Calculated properties

CaNiAsH2 (P6_3/mmc, #194)
functional: r²SCAN
Bader volume averaged over Ca sites: 12.4 Å³
Bader volume averaged over Ni sites: 12.9 Å³
Bader volume averaged over As sites: 22.5 Å³
Bader volume averaged over H sites: 6.0 Å³

CrFe12Ge3 (Pm-3m, #221)
functional: r²SCAN
Bader volume averaged over Cr sites: 10.7 Å³
Bader volume averaged over Fe sites: 11.4 Å³
Bader volume averaged over Ge sites: 14.4 Å³

Cs2TlGe2I7 (C2/m, #12)
functional: r2SCAN+rVV10
Bader volume averaged over Cs sites: 41.5 Å³
Bader volume averaged over Tl sites: 37.6 Å³
Bader volume averaged over Ge sites: 18.5 Å³
Bader volume averaged over I sites: 49.0 Å³

RbTiSe2S (P-1, #2)
functional: r2SCAN+rVV10
Bader volume averaged over Rb sites: 28.0 Å³
Bader volume averaged over Ti sites: 10.1 Å³
Bader volume averaged over Se sites: 34.1 Å³
Bader volume averaged over S sites: 31.1 Å³

WPd5Pt6 (Immm, #71)
functional: r²SCAN
Bader volume averaged over W sites: 12.4 Å³
Bader volume averaged over Pd sites: 14.1 Å³
Bader volume averaged over Pt sites: 16.3 Å³

NASICON-type AgSn2(PO4)3
functional: r²SCAN
Bader volume averaged over Ag sites: 21.6 Å³
Bader volume averaged over Sn sites: 9.3 Å³
Bader volume averaged over P sites: 2.8 Å³
Bader volume averaged over O sites: 15.9 Å³

C3H2O4 (P4_12_12, #92)
functional: r2SCAN+rVV10
Bader volume averaged over C sites: 5.1 Å³
Bader volume averaged over H sites: 5.9 Å³
Bader volume averaged over O sites: 16.5 Å³

C16H16NOP (P2_1, #4)
functional: r2SCAN+rVV10
Bader volume averaged over C sites: 10.7 Å³
Bader volume averaged over H sites: 6.6 Å³
Bader volume averaged over P sites: 28.8 Å³
Bader volume averaged over O sites: 14.4 Å³
Bader volume averaged over N sites: 10.9 Å³

RuSn2 (I4/mcm, #140)
functional: r²SCAN
Bader volume averaged over Ru sites: 18.4 Å³
Bader volume averaged over Sn sites: 20.1 Å³

MgSiSe3 (P21/c)
functional: r2SCAN+rVV10
Bader volume averaged over Mg sites: 7.0 Å³
Bader volume averaged over Si sites: 8.2 Å³
Bader volume averaged over Se sites: 37.4 Å³

RbGdTe2O8 (C2/c, #15)
functional: r²SCAN
Bader volume averaged over Rb sites: 22.4 Å³
Bader volume averaged over Gd sites: 14.4 Å³
Bader volume averaged over Te sites: 8.8 Å³
Bader volume averaged over O sites: 13.5 Å³

CoPt (Cm, #8)
functional: r²SCAN
Bader volume averaged over Co sites: 10.2 Å³
Bader volume averaged over Pt sites: 16.4 Å³

CsTiON (Pca21)
functional: r²SCAN
Bader volume averaged over Cs sites: 32.9 Å³
Bader volume averaged over Ti sites: 8.7 Å³
Bader volume averaged over O sites: 17.4 Å³
Bader volume averaged over N sites: 17.7 Å³

CoRu7 (P-6m2, #187)
functional: r²SCAN
Bader volume averaged over Co sites: 10.3 Å³
Bader volume averaged over Ru sites: 13.6 Å³

Gd2YMg3Rh2Pd (Amm2, #38)
functional: r²SCAN
Bader volume averaged over Gd sites: 19.4 Å³
Bader volume averaged over Y sites: 16.9 Å³
Bader volume averaged over Mg sites: 7.7 Å³
Bader volume averaged over Rh sites: 35.5 Å³
Bader volume averaged over Pd sites: 40.1 Å³

Cs2CeCl6 (P-3m1)
functional: r2SCAN+rVV10
Bader volume averaged over Cs sites: 37.0 Å³
Bader volume averaged over Ce sites: 17.4 Å³
Bader volume averaged over Cl sites: 32.3 Å³

Sc3TiSn2C2 (P3m1)
functional: r²SCAN
Bader volume averaged over Sc sites: 10.8 Å³
Bader volume averaged over Ti sites: 10.3 Å³
Bader volume averaged over Sn sites: 30.9 Å³
Bader volume averaged over C sites: 16.9 Å³

V2NiRh5 (I4/mmm, #139)
functional: r²SCAN
Bader volume averaged over V sites: 9.2 Å³
Bader volume averaged over Ni sites: 11.4 Å³
Bader volume averaged over Rh sites: 15.0 Å³

Rb2SeI4 (I4/mmm, #139)
functional: r2SCAN+rVV10
Bader volume averaged over Rb sites: 29.3 Å³
Bader volume averaged over Se sites: 30.7 Å³
Bader volume averaged over I sites: 51.1 Å³

Ba2Sr5Ca4 (C2/m, #12)
functional: r²SCAN
Bader volume averaged over Ba sites: 48.9 Å³
Bader volume averaged over Sr sites: 39.6 Å³
Bader volume averaged over Ca sites: 70.5 Å³

C13H9N3O2 (P2_1, #4)
functional: r2SCAN+rVV10
Bader volume averaged over C sites: 10.5 Å³
Bader volume averaged over H sites: 6.1 Å³
Bader volume averaged over O sites: 15.6 Å³
Bader volume averaged over N sites: 10.6 Å³

BaPtBi2 (Cmmm)
functional: r2SCAN+rVV10
Bader volume averaged over Ba sites: 27.9 Å³
Bader volume averaged over Pt sites: 28.1 Å³
Bader volume averaged over Bi sites: 33.3 Å³

Pd5CdAs (P4/mmm, #123)
functional: r²SCAN
Bader volume averaged over Pd sites: 16.8 Å³
Bader volume averaged over Cd sites: 14.9 Å³
Bader volume averaged over As sites: 14.0 Å³

AgPtTeO6 (C2/c, #15)
functional: r²SCAN
Bader volume averaged over Ag sites: 15.8 Å³
Bader volume averaged over Pt sites: 12.4 Å³
Bader volume averaged over Te sites: 9.0 Å³
Bader volume averaged over O sites: 12.6 Å³